Calculated properties

gas-phase reaction HfCl3Br → HfCl3 + Br; ωB97M-V//PBE0-D3(BJ) (remark: not checked against measurements); DH_298 (bond dissociation enthalpy) 424.6 kJ/mol; reaction Gibbs energy, Δ_rG, at T = 298 K and p = 1 bar 385 kJ/mol; reaction Gibbs energy, Δ_rG, at T = 500 K and p = 1 bar 358 kJ/mol; reaction Gibbs energy, Δ_rG, at T = 700 K and p = 1 bar 331 kJ/mol
Br_Al defect 4.1 Å beneath the Al/Co-terminated (110) surface of CoAl; rev-vdW-DF2; perpendicular height of bromine measured from the outermost atoms of the clean surface -4.00 Å; Δr(Br) relative to the lattice site 0.12 Å; Br–Co nearest-neighbour distance 2.37 Å; Br–Al nearest-neighbour distance 2.88 Å; Bader net atomic charge Q(Br) -0.41 e; maximum host-atom displacement 0.13 Å
step in which adsorbed MoO2Cl2 and adsorbed SiCl3 react to give adsorbed MoO2Cl and adsorbed SiCl4 on Si-terminated Mo3Si(110); optB88-vdW//rev-vdW-DF2 (remark: the same calculation in rev-vdW-DF2 missed its lab check); E_act vs. separately adsorbed reactants 1.39 eV
NiSi [Pnma], random distribution of P on the Si sublattice, 3.1 per 100 lattice sites, or 6% of the Si sites; r²SCAN on PBEsol geometries; N(E_F) 0.28 states/(eV atom)
fcc Ni, nickel vacancy complexed with copper on a lattice site, in the lowest form on its migration path; RPBE; local moment of the impurity atom 0.0 Bohr magnetons; change in total magnetic moment due to the defect -1.6 Bohr magnetons
a-In–Ga–Zn–O with cation ratio In:Ga:Zn = 3:1:2, O atom (bonded to 2 In and 1 Ga; 3.13 Å from the defect) at an O vacancy holding one H (charge +1; as H on metal; the missing O was bonded to 2 In and 2 Zn; nearest metals Zn at 1.8 Å, In at 2.1 Å, In at 2.5 Å, Zn at 2.6 Å and In at 3.1 Å); DFT (r2SCAN) (remark: not checked against measurements; a learned potential made the glass; without the cell's charged background, about 0.2 eV higher per unit of positive charge; with the core hole its sign may differ); initial-state O 1s core-level shift (CLS) from the mean O binding energy in the defect-free film -0.31 eV; change in the atom's initial-state O 1s binding energy on introducing the defect -0.05 eV
alpha-quartz O2Si [P3221], germanium on the silicon site complexed with germanium on the silicon site, charge -1, spin 1/2, about C1 symmetry, nucleus: O with 2 Ge at 1.72 to 1.92 Å, 1.92 Å from the atom with the most spin; hybrid DFT (HSE06) (remark: this charge is never the stable one); ¹⁷O isotropic hyperfine coupling constant -133 MHz; electron–nuclear dipolar coupling constant T for ¹⁷O (A∥ = A_iso + 2T) -43.0 MHz; spin density integrated over the atom's Voronoi cell 0.252 electrons; net s-electron spin within the atom's projector augmented-wave sphere 0.016 electrons; spin-up minus spin-down p occupation in the atom's PAW sphere 0.206 electrons
non-crystalline Si3N4 with 4.3 surface NH2 and 4.3 surface NH per square nanometer, H2O adsorbed on a full inhibitor layer of methanesulfonic acid (bound by MeSO3H + NH2* → CH3SO3* + NH3; 3.4 per nm²), 1.16 nm² cell; r²SCAN+rVV10 (remark: one patch of a glass that a learned potential made; the slab has a lower form); change in the cell's dipole moment on adsorption (positive if its positive end points outward) 0.09 e Å; zero-point energy correction to the adsorption energy 0.10 eV; entropy change on adsorption (harmonic approximation, 250 °C, 1 bar) -135 J/(mol K)
a-In–Ga–Zn–O with cation ratio In:Ga:Zn = 1:1:2, O atom (neighbours Ga at 1.84 Å (which has 4 O), Zn at 2.06 Å (5 O), Zn at 2.08 Å (5 O), Zn at 2.15 Å (4 O)), defect-free, quenched sample 3; DFT (r2SCAN) (remark: not checked against measurements; a learned potential made the glass); initial-state O 1s core-level shift (CLS) from the mean O binding energy in the defect-free film 0.00 eV
LiTaO3 [R3c], LiNbO3-type structure, in shear on (0001) along [-1100], other stresses relaxed; DFT (r2SCAN); shear stress based on instantaneous area at a shear strain γ of 1.4% 1.41 GPa; shear stress based on instantaneous area at a shear strain γ of 3.5% 3.60 GPa; shear stress based on instantaneous area at a shear strain γ of 7% 7.19 GPa; shear stress based on instantaneous area at a shear strain γ of 10.5% 10.3 GPa; shear stress based on instantaneous area at a shear strain γ of 14% 12.8 GPa
gas-phase reaction CoF2 → CoF + F; r²SCAN-D4//PBE0-D3(BJ) (remark: the program warned about an electronic state); ΔH_r(T = 298 K) 528.8 kJ/mol
amorphous In-Ga mixed oxide with a molar In-to-Ga ratio of 1:1, In atom (bonded to 5 O and 1 H; to 5 O without the defect; 1.80 Å from the defect) at interstitial H (charge -1; as H on metal; nearest metals Ga at 1.6 Å, In at 1.8 Å, Ga at 3.3 Å, In at 3.3 Å and In at 3.5 Å); DFT (r2SCAN) (remark: such values missed their lab check, which had only other elements; a learned potential made the glass; usually not the lowest form at this charge; includes a lasting rearrangement of the glass); QCC C_Q for In-115 171 MHz; EFG asymmetry parameter η 0.65
wurtzite BeO [P63mc], In on Be's site, charge +1, no free-carrier scattering, 1e20 defects/cm³, averaged over directions; HSE06 (partly with r²SCAN force constants) + T-matrix and Boltzmann transport (remark: the same calculation in r2SCAN missed its lab check on dopants that give free carriers; the defect's scattering is probably a little low; from a small supercell, whose images affect the defect strongly); lattice thermal conductivity at 300 K with defect scattering from force-constant changes only 196 W/m-K
Al2Cu [I4/mcm], bound Ar–vacancy pair, with the vacancy on the Cu site,, Ar next to 11 Al and 3 Cu, one Al atom moved from its own site to a site of Cu; DFT (r2SCAN) (remark: rough, from a coarse k-mesh); relaxation volume 24.2 Å^3
AlMe3 adsorbed on amorphous Al2O3 with 7.2 OH per nm², coverage 0.90 per nm², intact; r²SCAN+rVV10 (remark: not checked against measurements; one small patch, and a learned potential made the glass; counts from the monomer, though the vapour can be largely dimers; the surface is metastable, as it has a lower form; at best metastable, as a reacted form is lower in r2SCAN+rVV10; a bond of the surface opens); adsorption energy (negative if bound) -1.90 eV
the gas-phase oxidative addition RhCl(PF3) + SiH2Cl2 → Rh(SiH2Cl)Cl2(PF3); ωB97M-V//ωB97X-D3(BJ); Eckart tunneling correction factor for the highest transition state on the singlet pathway at 100 °C 1; Eckart tunneling correction factor for the highest transition state on the singlet pathway at 200 °C 1; Eckart tunneling correction factor for the highest transition state on the singlet pathway at 300 °C 1; Eckart tunneling correction factor for the highest transition state on the singlet pathway at 400 °C 1